WPb2O5 (C2/c, #15)
functional: PBEsol
bulk modulus B: 93 GPa

GeSn2 (P3m1, #156), under uniaxial strain of +4.5% in the [0001] direction, other dimensions fixed
functional: SevenNet-0 (machine-learned potential)
remark: without LO-TO splitting
top zone-centre optical mode: 194 cm⁻¹

NaBrCl2 (P6_3/mmc, #194)
functional: PBEsol+D4
formation enthalpy: -1.1 eV per atom

BeSe (P4/nmm, #129), under uniaxial strain of -1% in the [100] direction
functional: LDA
min. optical phonon freq. at Γ (imag. as negative): 131.6 cm⁻¹

AlCu5 (P-62m, #189)
functional: PBEsol
formation enthalpy: -0.1 eV per atom

YAgGa (P63/mmc)
functional: r²SCAN
formation enthalpy: -0.5 eV per atom

BeCu2SnSeS3 (P1)
functional: HSE06
min. optical phonon freq. at Γ (imag. as negative): 73.83 cm⁻¹

LaZn2Ca (Fm-3m, #225)
functional: BLYP
remark: doubtful
mean magnitude of the group velocity on the Fermi surface: 4.200 10⁵ m/s